{"formula": "H3PO4-mediated Mo–O bond scission in the MoO3 model cluster MoO2(OH)-OMoO2OH in water", "case": "3 further explicit waters, etchant at 1 mol/L, a path on which the metal first binds the new group", "xc": "r2SCAN-D4/SMD//B3LYP-D4", "remark": "this method missed its lab check; the metal has fewer neighbors than in many solids, so may react far more easily than its film; the metal may hold too few waters; ωB97M-V's barriers on metals are below measured ones; forms with a further bridge, which can be much lower, were left out", "overall free-energy barrier ΔG‡ (25 °C, largest climb from the reactants or any earlier minimum) [kJ/mol]": 31.3, "base-10 logarithm of the per-bond Eyring rate in s⁻¹ at 25 °C and an etchant concentration of 1 mol L⁻¹": 7.3}
{"formula": "Si-N cleavage reaction in silicon nitride wet etching by aqueous HF2⁻ (model cluster Si(NH2)2(OH)-NHSiH3)", "case": "2 further explicit waters, etchant at 1 mol/L, associative path", "xc": "PBE0-D3(BJ)/SMD//B3LYP-D4", "remark": "this method missed its lab check; probably overstates the barrier, as another protonated group would leave first; ωB97M-V's Si-N barriers are far below those from measured etch rates", "overall free-energy barrier ΔG‡ (25 °C, largest climb from the reactants or any earlier minimum) [kJ/mol]": 73.9, "base-10 logarithm of the per-bond Eyring rate in s⁻¹ at 25 °C and an etchant concentration of 1 mol L⁻¹": -0.2}
{"formula": "aqueous cleavage of the Si-O bond of Si(OH)3-OSO2OH (a cluster model of SiO2 in sulfuric acid) by water (helped by NH3)", "case": "3 further explicit waters, etchant at 1 mol/L, associative path", "xc": "ωB97M-V/SMD//B3LYP-D4", "remark": "this method missed its lab check", "overall free-energy barrier ΔG‡ (25 °C, largest climb from the reactants or any earlier minimum) [kJ/mol]": 34.0, "base-10 logarithm of the per-bond Eyring rate in s⁻¹ at 25 °C and an etchant concentration of 1 mol L⁻¹": 6.8}
{"formula": "aqueous silicon–hydrogen bond oxidation in the Si(GeH3)(SiH3)2–H cluster model of SiGe with H2O2 as the oxidant", "case": "3 further explicit waters, etchant at 1 mol/L, multistep oxidation", "xc": "LC-ωPBE-D3(BJ)/SMD//B3LYP-D4", "remark": "this method missed its lab check", "overall free-energy barrier ΔG‡ (25 °C, largest climb from the reactants or any earlier minimum) [kJ/mol]": 166.9, "base-10 logarithm of the per-bond Eyring rate in s⁻¹ at 25 °C and an etchant concentration of 1 mol L⁻¹": -16.4}
{"formula": "aqueous cleavage of the Si-O bond of SiF-O at a corner of the cube Si8O12, whose other corners bear H (a cluster model of SiO2) by HF2⁻", "case": "3 further explicit waters, etchant at 1 mol/L, an alternative to the lowest path found, associative path", "xc": "r2SCAN-D4/SMD//B3LYP-D4", "remark": "this method missed its lab check", "overall free-energy barrier ΔG‡ (25 °C, largest climb from the reactants or any earlier minimum) [kJ/mol]": 48.5}
{"formula": "aqueous-phase hydrolysis of the Ti-O linkage by water in the Ti(OH)3-OTi(OH)3 cluster representing TiO2", "case": "3 further explicit waters, in pure water, hydrolysis", "xc": "LC-ωPBE-D3(BJ)/SMD//B3LYP-D4", "remark": "this method missed its lab check; the metal has fewer neighbors than in many solids, so may react far more easily than its film; the metal may hold too few waters; ωB97M-V's barriers on metals are below measured ones; forms with a further bridge, which can be much lower, were left out", "overall free-energy barrier ΔG‡ (25 °C, largest climb from the reactants or any earlier minimum) [kJ/mol]": 39.2, "log10 k (Eyring, per bond, k in s⁻¹, 25 °C, pure water)": 5.9}
{"formula": "the aqueous cleavage of the Si-O bond of Si(OSiH3)(OH)2-OSiH3 (a cluster model of SiO2) by H3PO4", "case": "2 further explicit waters, etchant at 1 mol/L, associative path", "xc": "PBE0-D3(BJ)/SMD//B3LYP-D4", "remark": "this method missed its lab check", "overall free-energy barrier ΔG‡ (25 °C, largest climb from the reactants or any earlier minimum) [kJ/mol]": 64.4, "base-10 logarithm of the per-bond Eyring rate in s⁻¹ at 25 °C and an etchant concentration of 1 mol L⁻¹": 1.5}
{"formula": "Ge–Ge bond-breaking reaction of NH4⁺/HF2⁻ with GeH2(OH)-GeH3, a cluster model for germanium, in water", "case": "3 further explicit waters, etchant at 1 mol/L, its parts already together, an alternative to the lowest path found, associative path", "xc": "PBE0-D3(BJ)/SMD//B3LYP-D4", "remark": "this method missed its lab check; rough, as a constrained structure stands in for a saddle; ωB97M-V's barriers for Ge and SiGe are far above those from measured etch rates", "overall free-energy barrier ΔG‡ (25 °C, largest climb from the reactants or any earlier minimum) [kJ/mol]": 132.9}
{"formula": "aqueous hydrolysis of the silicon model compound Si(OH)3-Si(SiH3)3 at the Si-Si bond", "case": "3 further explicit waters, in pure water, an alternative to the lowest path found, associative path", "xc": "ωB97M-V/C-PCM//B3LYP-D4", "remark": "this method missed its lab check", "overall free-energy barrier ΔG‡ (25 °C, largest climb from the reactants or any earlier minimum) [kJ/mol]": 79.1}
{"formula": "aqueous etch step in which H2O cleaves the Ge-Ge bond of Ge(GeH3)2(OH)-GeH3 (cluster model of Ge) with assistance from NH3", "case": "3 further explicit waters, etchant at 1 mol/L, associative path", "xc": "ωB97M-V/SMD//B3LYP-D4", "remark": "this method missed its lab check; ωB97M-V's barriers for Ge and SiGe are far above those from measured etch rates", "overall free-energy barrier ΔG‡ (25 °C, largest climb from the reactants or any earlier minimum) [kJ/mol]": 118.0, "base-10 logarithm of the per-bond Eyring rate in s⁻¹ at 25 °C and an etchant concentration of 1 mol L⁻¹": -7.9, "Eyring log(k2/M⁻¹ s⁻¹) per bond at 25 °C and infinite dilution": -7.9}
{"formula": "the aqueous cleavage of the Si-H bond of SiH(GeH3)2-H (a cluster model of SiGe) by OH⁻ with N(CH3)4⁺", "case": "3 further explicit waters, etchant at 1 mol/L, its parts already together, an alternative to the lowest path found, associative path", "xc": "PBE0-D3(BJ)/SMD//B3LYP-D4", "remark": "this method missed its lab check", "overall free-energy barrier ΔG‡ (25 °C, largest climb from the reactants or any earlier minimum) [kJ/mol]": 73.1}
{"formula": "Si–N bond-breaking reaction between H3PO4 and Si(NH2)2(OH)-NHSiH3 (silicon nitride in the cluster approximation) under aqueous conditions", "case": "1 further explicit water, etchant at 1 mol/L, associative path", "xc": "ωB97M-V/SMD//B3LYP-D4", "remark": "this method missed its lab check; probably overstates the barrier, as another protonated group would leave first; ωB97M-V's Si-N barriers are far below those from measured etch rates", "overall free-energy barrier ΔG‡ (25 °C, largest climb from the reactants or any earlier minimum) [kJ/mol]": 40.7, "base-10 logarithm of the per-bond Eyring rate in s⁻¹ at 25 °C and an etchant concentration of 1 mol L⁻¹": 5.7}
{"formula": "aqueous cleavage of the Si-Sb bond of SiH2(OH)-SbH2 (a cluster model of antimony-doped silicon) by acid hydrolysis with H3O⁺", "case": "3 further explicit waters, etchant at 1 mol/L, associative path", "xc": "PBE0-D3(BJ)/SMD//B3LYP-D4", "remark": "this method missed its lab check; probably too high, as the hydronium must stay beside the bond", "overall free-energy barrier ΔG‡ (25 °C, largest climb from the reactants or any earlier minimum) [kJ/mol]": 104.9, "base-10 logarithm of the per-bond Eyring rate in s⁻¹ at 25 °C and an etchant concentration of 1 mol L⁻¹": -5.6}
{"formula": "aqueous Zr-O scission with OH⁻ as the etching species (Zr(OH)3-OZr(OH)3 cluster for ZrO2)", "case": "3 further explicit waters, etchant at 1 mol/L, hydrolysis", "xc": "ωB97M-V/C-PCM//B3LYP-D4", "remark": "this method missed its lab check; the metal has fewer neighbors than in many solids, so may react far more easily than its film; the metal may hold too few waters; ωB97M-V's barriers on metals are below measured ones; forms with a further bridge, which can be much lower, were left out", "overall free-energy barrier ΔG‡ (25 °C, largest climb from the reactants or any earlier minimum) [kJ/mol]": 49.0, "base-10 logarithm of the per-bond Eyring rate in s⁻¹ at 25 °C and an etchant concentration of 1 mol L⁻¹": 4.2}
{"formula": "splitting of the Si–Br bond in Si(SiH3)3–Br (a cluster mimicking Si after halogen-based etching) by molecular water under aqueous conditions", "case": "4 further explicit waters, in pure water, an alternative to the lowest path found, direct path with no adduct", "xc": "r2SCAN-D4/SMD//B3LYP-D4", "remark": "this method missed its lab check; rough, as a constrained structure stands in for a saddle", "overall free-energy barrier ΔG‡ (25 °C, largest climb from the reactants or any earlier minimum) [kJ/mol]": 37.9}
{"formula": "aqueous cleavage of the Ge-Ge bond of GeH3-GeH3 (a cluster model of germanium) by OH⁻ with N(CH3)4⁺", "case": "3 further explicit waters, etchant at 1 mol/L, its parts already together, direct path with no adduct", "xc": "r2SCAN-D4/SMD//B3LYP-D4", "remark": "this method missed its lab check; a structure keeps a stray imaginary mode; ωB97M-V's barriers for Ge and SiGe are far above those from measured etch rates", "overall free-energy barrier ΔG‡ (25 °C, largest climb from the reactants or any earlier minimum) [kJ/mol]": 89.5, "common logarithm of the transition-state theory (TST) rate per bond per second with 1 molar pre-associated etchant at 25 °C": -2.9}
{"formula": "H3PO4-mediated Si–Ge bond hydrolysis in SiH2(OH)–GeH3 (SiGe cluster model) in water", "case": "3 further explicit waters, etchant at 1 mol/L, an alternative to the lowest path found, associative path", "xc": "r2SCAN-D4/SMD//B3LYP-D4", "remark": "this method missed its lab check; ωB97M-V's barriers for Ge and SiGe are far above those from measured etch rates", "overall free-energy barrier ΔG‡ (25 °C, largest climb from the reactants or any earlier minimum) [kJ/mol]": 96.3}
{"formula": "aqueous etch step in which H2O cleaves the Ge-Ge bond of GeH(OH)2-GeH3 (cluster model of Ge) with assistance from H3PO4", "case": "3 further explicit waters, etchant at 1 mol/L, direct path with no adduct", "xc": "r2SCAN-D4/SMD//B3LYP-D4", "remark": "this method missed its lab check; ωB97M-V's barriers for Ge and SiGe are far above those from measured etch rates", "overall free-energy barrier ΔG‡ (25 °C, largest climb from the reactants or any earlier minimum) [kJ/mol]": 141.3, "base-10 logarithm of the per-bond Eyring rate in s⁻¹ at 25 °C and an etchant concentration of 1 mol L⁻¹": -12.0}
{"formula": "Si(CH3)(OH)2–CH3 + H3O⁺(aq) (Si–C acid hydrolysis, low-k OSG cluster model)", "case": "3 further explicit waters, etchant at 1 mol/L, dissociative path", "xc": "r2SCAN-D4/SMD//B3LYP-D4", "remark": "this method missed its lab check; probably too high, as the hydronium must stay beside the bond", "overall free-energy barrier ΔG‡ (25 °C, largest climb from the reactants or any earlier minimum) [kJ/mol]": 144.8, "base-10 logarithm of the per-bond Eyring rate in s⁻¹ at 25 °C and an etchant concentration of 1 mol L⁻¹": -12.6}
{"formula": "reaction of H3O⁺(aq) with the WO3 model cluster WO2(OH)-OWO2OH that hydrolyzes the W–O bond", "case": "3 further explicit waters, etchant at 1 mol/L, hydrolysis", "xc": "ωB97M-V/SMD//B3LYP-D4", "remark": "this method missed its lab check; the metal has fewer neighbors than in many solids, so may react far more easily than its film; the metal may hold too few waters; ωB97M-V's barriers on metals are below measured ones; forms with a further bridge, which can be much lower, were left out", "overall free-energy barrier ΔG‡ (25 °C, largest climb from the reactants or any earlier minimum) [kJ/mol]": 43.1, "base-10 logarithm of the per-bond Eyring rate in s⁻¹ at 25 °C and an etchant concentration of 1 mol L⁻¹": 5.2}
{"formula": "Si-N cleavage reaction in silicon nitride wet etching by aqueous H2F3⁻ (model cluster Si(NH2)2(OH)-N(SiH3)2)", "case": "3 further explicit waters, etchant at 1 mol/L, associative path", "xc": "r2SCAN-D4/SMD//B3LYP-D4", "remark": "this method missed its lab check; probably overstates the barrier, as another protonated group would leave first; ωB97M-V's Si-N barriers are far below those from measured etch rates", "overall free-energy barrier ΔG‡ (25 °C, largest climb from the reactants or any earlier minimum) [kJ/mol]": 74.7, "base-10 logarithm of the per-bond Eyring rate in s⁻¹ at 25 °C and an etchant concentration of 1 mol L⁻¹": -0.3}
{"formula": "the aqueous cleavage of the Si-H bond of SiH2(NH2)-H (a cluster model of hydrogen-rich nitride or polysilazane) by OH⁻", "case": "3 further explicit waters, etchant at 1 mol/L, an alternative to the lowest path found, associative path", "xc": "r2SCAN-D4/SMD//B3LYP-D4", "remark": "this method missed its lab check", "overall free-energy barrier ΔG‡ (25 °C, largest climb from the reactants or any earlier minimum) [kJ/mol]": 47.0}
{"formula": "the aqueous cleavage of the In-O bond of In(OH)2(H2O)-OIn(OH)2(H2O) (a cluster model of In2O3) by water", "case": "3 further explicit waters, in pure water, hydrolysis", "xc": "PBE0-D3(BJ)/SMD//B3LYP-D4", "remark": "this method missed its lab check; the metal has fewer neighbors than in many solids, so may react far more easily than its film; the metal may hold too few waters; ωB97M-V's barriers on metals are below measured ones; forms with a further bridge, which can be much lower, were left out", "overall free-energy barrier ΔG‡ (25 °C, largest climb from the reactants or any earlier minimum) [kJ/mol]": 25.1, "log10 k (Eyring, per bond, k in s⁻¹, 25 °C, pure water)": 8.4}
{"formula": "Si(OH)3–CH3 + H3O⁺(aq) (Si–C acid hydrolysis, low-k OSG cluster model)", "case": "4 further explicit waters, etchant at 1 mol/L, dissociative path", "xc": "ωB97M-V/SMD//B3LYP-D4", "remark": "this method missed its lab check; a structure keeps a stray imaginary mode; probably too high, as the hydronium must stay beside the bond", "overall free-energy barrier ΔG‡ (25 °C, largest climb from the reactants or any earlier minimum) [kJ/mol]": 167.6, "base-10 logarithm of the per-bond Eyring rate in s⁻¹ at 25 °C and an etchant concentration of 1 mol L⁻¹": -16.6, "Eyring log(k2/M⁻¹ s⁻¹) per bond at 25 °C and infinite dilution": -16.6}